compound	space group	expt.	method	remark	result
Pnma SrTa2O6(100) on Amm2 BaTiO3(010)	-	-	r2SCAN+rVV10 with HSE06 band edges	-	band offset VBM(SrTa2O6) − VBM(BaTiO3) -0.505 eV; band offset CBM(SrTa2O6) − CBM(BaTiO3) 0.782 eV
HfS3/HfS2 bilayer	-	-	HSE06 with r2SCAN's spin-orbit shift	-	computed band gap of HfS2 2.01 eV; computed band gap of HfS3 1.94 eV
R-3m GeSb2Te4 (0001) on a P-3m1 La2O3 (01-11) substrate	-	-	r2SCAN+rVV10 with HSE06 band edges	-	band offset VBM(GeSb2Te4) − VBM(La2O3) 1.56 eV; band offset CBM(GeSb2Te4) − CBM(La2O3) -3.49 eV
P4/nmm NdOCl (001) on an I-42d CdSnP2 (100) substrate	-	-	r2SCAN+rVV10 with HSE06 band edges	4f levels left out	band offset VBM(NdOCl) − VBM(CdSnP2) -2.35 eV; band offset CBM(NdOCl) − CBM(CdSnP2) 2.39 eV
Fdd2 Sr3P4 (010) on a Fd-3m Si (110) substrate	-	-	r2SCAN+rVV10	-	ideal work of separation 1.33 J m⁻²; shortest film–substrate distance 2.29 Å; potential step due to the interface dipole -2.13 eV
film of Al on CdSe (10-10)	-	Al on CdSe: Schottky barrier for electrons 0.36 eV (n-type)	r2SCAN with HSE06 band edges	this method failed a lab check: a barrier's change between two contacts on one III–V crystal; this method failed a lab check: a barrier's change between two nitrides or other such compounds on Si or Ge	Schottky barrier to the conduction band 0.0449 eV; Schottky barrier to the valence band 1.37 eV
Fm-3m CaO(100) on R-3m B(11-20)	-	-	r2SCAN+rVV10 with HSE06 band edges	-	band offset VBM(CaO) − VBM(B) -3.72 eV; band offset CBM(CaO) − CBM(B) -0.465 eV
In0.1875Al0.6875Ga0.125N/AlGaN (43.75% Al) (substrate: ZnO(0001))	-	-	HSE06 with spin–orbit coupling	-	band offset CBM(Al0.4375Ga0.5625N) − CBM(In0.1875Al0.6875Ga0.125N) 0.204 eV; computed band gap of In0.1875Al0.6875Ga0.125N 3.69 eV; computed band gap of Al0.4375Ga0.5625N 3.75 eV
R-3c Ba3W2O9 (01-12) on a Fm-3m PbS (110) substrate	-	-	r2SCAN+rVV10	-	ideal work of separation 0.593 J m⁻²; shortest film–substrate distance 2.52 Å; potential step due to the interface dipole -0.397 eV
CdS0.125Se0.8125Te0.0625/CdMgSe (62.5% Cd) (substrate: Zn0.125Cd0.875Se(001))	-	-	HSE06 with spin–orbit coupling	-	band offset CBM(Cd0.625Mg0.375Se) − CBM(CdS0.125Se0.8125Te0.0625) 0.395 eV; band offset VBM(CdS0.125Se0.8125Te0.0625) − VBM(Cd0.625Mg0.375Se) 0.365 eV; computed band gap of CdS0.125Se0.8125Te0.0625 1.32 eV; computed band gap of Cd0.625Mg0.375Se 2.08 eV
Fm-3m ThN (100) on a Pbca ZnAs (001) substrate, fit 2	-	-	r2SCAN+rVV10	this method failed a lab check: work of separation	ideal work of separation 1.39 J m⁻²
Fm-3m SrF2(111) on R3m Sb2TeSe2(0001), fit 2	-	-	r2SCAN+rVV10 with HSE06 band edges	-	band offset VBM(SrF2) − VBM(Sb2TeSe2) -4.53 eV; band offset CBM(SrF2) − CBM(Sb2TeSe2) 4.04 eV
Al2BiSb	#122	-	r2SCAN+rVV10	with spin-orbit coupling	energy relative to competing phases 34 meV per atom
P4/nmm ZrSiSe (001) on an I-43d Bi4Ge3O12 (100) substrate	-	-	r2SCAN+rVV10	-	shortest film–substrate distance 2.00 Å; potential step due to the interface dipole 0.334 eV
P63/mmc Cr2AlC (0001)/P63mc CdS (0001)A contact	-	-	r2SCAN+rVV10 with HSE06 band edges	this method failed a lab check: a barrier's change between two metals on one substrate	Schottky barrier to the conduction band 0.432 eV; Schottky barrier to the valence band 1.76 eV
F-43m InSb (111)A on a P63/mmc MoTe2 (0001) substrate	-	-	r2SCAN+rVV10 with HSE06 band edges	-	band offset VBM(InSb) − VBM(MoTe2) 0.867 eV; band offset CBM(InSb) − CBM(MoTe2) -0.253 eV
F-43m BP (110) on an Amm2 BaTiO3 (010) substrate	-	-	r2SCAN+rVV10	-	ideal work of separation 1.53 J m⁻²; shortest film–substrate distance 1.44 Å; potential step due to the interface dipole 1.98 eV
R-3m LaCuO2 (01-12) on a Fm-3m RbF (100) substrate	-	-	r2SCAN+rVV10 with HSE06 band edges	-	band offset VBM(LaCuO2) − VBM(RbF) 3.98 eV; band offset CBM(LaCuO2) − CBM(RbF) 0.0527 eV
scheelite-type CaWO4 (001)–Ag (111) interface	-	-	r2SCAN+rVV10	-	interfacial spacing d 2.52 Å
R-3m As(0001) on I-42m Cu2HgGeS4(110)	-	-	r2SCAN+rVV10	this method failed a lab check: work of separation	ideal work of separation 0.355 J m⁻²
P21/m MoTe2(001) on P-6m2 WC(10-10)	-	-	r2SCAN+rVV10	-	ideal work of separation 0.469 J m⁻²; shortest film–substrate distance 3.24 Å; ΔΦ (MoTe2 relative to WC) -0.956 eV
P-3m1 Zr5Te6(10-11) on F-43m CdS(110)	-	-	r2SCAN+rVV10	-	shortest film–substrate distance 2.51 Å; potential step due to the interface dipole -0.374 eV
monolayer WSe2 on ZrSiTe	-	-	r2SCAN+rVV10 with HSE06 band edges	this method failed a lab check: a barrier's change between two contacts, against spectra	Schottky barrier to the conduction band 1.42 eV; Schottky barrier to the valence band 0.332 eV
I4/mmm NbPd3 (001) on a Pbca ZnSb (100) substrate	-	-	r2SCAN+rVV10	this method failed a lab check: work of separation	ideal work of separation 2.84 J m⁻²